{"compound": "CaLaGa3S7", "space_group": "P2_1, monoclinic", "method": "r2SCAN with spin–orbit coupling", "spin-orbit-induced spin splitting in the valence band [meV]": 0.00, "linear spin-splitting coefficient for holes [eV Å]": 0.08, "spin splitting of the conduction band [meV]": 0.00}
{"compound": "TlNbOI4", "space_group": "C2, monoclinic", "method": "r2SCAN with spin–orbit coupling", "spin-orbit-induced spin splitting in the valence band [meV]": 8, "linear spin-splitting coefficient for holes [eV Å]": 0.24, "spin splitting of the conduction band [meV]": 1, "spin-splitting coefficient αCB [eV Å]": 0.10}
{"compound": "Ra3P6O6N8", "space_group": "P-3, trigonal", "method": "r2SCAN with spin–orbit coupling", "spin-orbit-induced spin splitting in the valence band [meV]": 0.00, "linear spin-splitting coefficient for holes [eV Å]": 0.00, "spin splitting of the conduction band [meV]": 0.00, "spin-splitting coefficient αCB [eV Å]": 0.00}
{"compound": "K3TaPo2Se2", "space_group": "Fmm2, orthorhombic", "method": "r2SCAN with spin–orbit coupling", "spin-orbit-induced spin splitting in the valence band [meV]": 2, "linear spin-splitting coefficient for holes [eV Å]": 0.06, "spin splitting of the conduction band [meV]": 15, "spin-splitting coefficient αCB [eV Å]": 0.35}
{"compound": "LaHfSbO6", "space_group": "P312, trigonal", "method": "r2SCAN with spin–orbit coupling", "spin-orbit-induced spin splitting in the valence band [meV]": 13, "linear spin-splitting coefficient for holes [eV Å]": 0.06, "spin splitting of the conduction band [meV]": 0.00}
{"compound": "PtGaTaO6", "space_group": "P4_2nm, tetragonal", "method": "r2SCAN with spin–orbit coupling", "spin-orbit-induced spin splitting in the valence band [meV]": 68, "spin splitting of the conduction band [meV]": 0.00, "spin-splitting coefficient αCB [eV Å]": 0.08}
{"compound": "C18H16Br2N4", "space_group": "P2_1/c, monoclinic", "method": "r2SCAN with spin–orbit coupling", "spin-orbit-induced spin splitting in the valence band [meV]": 0.00, "linear spin-splitting coefficient for holes [eV Å]": 0.00, "spin splitting of the conduction band [meV]": 0.00, "spin-splitting coefficient αCB [eV Å]": 0.00}
{"compound": "BaIn2O4", "space_group": "Fd-3m, cubic", "method": "r2SCAN with spin–orbit coupling", "spin-orbit-induced spin splitting in the valence band [meV]": 0.00, "linear spin-splitting coefficient for holes [eV Å]": 0.00, "spin splitting of the conduction band [meV]": 0.00, "spin-splitting coefficient αCB [eV Å]": 0.00}
{"compound": "NaMgSb", "space_group": "P4/nmm, tetragonal", "method": "r2SCAN with spin–orbit coupling", "spin-orbit-induced spin splitting in the valence band [meV]": 0.00, "linear spin-splitting coefficient for holes [eV Å]": 0.00, "spin splitting of the conduction band [meV]": 0.00, "spin-splitting coefficient αCB [eV Å]": 0.00}
{"compound": "Ga3O3(AsO4)", "space_group": "R3m, rhombohedral", "method": "r2SCAN with spin–orbit coupling", "spin-orbit-induced spin splitting in the valence band [meV]": 0.00, "spin splitting of the conduction band [meV]": 0.00}
{"compound": "monoclinic NiP2", "method": "r2SCAN with spin–orbit coupling", "spin-orbit-induced spin splitting in the valence band [meV]": 0.00, "linear spin-splitting coefficient for holes [eV Å]": 0.00, "spin splitting of the conduction band [meV]": 0.00, "spin-splitting coefficient αCB [eV Å]": 0.00}
{"compound": "NaYP2S6", "space_group": "P-1, triclinic", "method": "r2SCAN with spin–orbit coupling", "spin-orbit-induced spin splitting in the valence band [meV]": 0.00, "linear spin-splitting coefficient for holes [eV Å]": 0.00, "spin splitting of the conduction band [meV]": 0.00, "spin-splitting coefficient αCB [eV Å]": 0.00}